Calculated properties

When a surface Mo atom (bonded to 10 Mo, and to Al of the adsorbate; level with the adsorbate-free surface's top heavy atom) beside reacted AlMe2Cl (split into C2H6Al (on Mo) and Cl (on Mo)) on adsorbate-free Mo (110) facet (adsorbed at an areal density of 0.89/nm²) is calculated with PBEsol ΔSCF on r²SCAN+rVV10 geometries (remark: its lab check passed, but had no case like this; other products may be lower), the core-level Mo 3d5/2 binding energy (from the Fermi level, calibrated to one measured line) is 227.61 eV and the core-level Mo 3d5/2 binding-energy shift (relative to the substrate's own line) is -0.29 eV.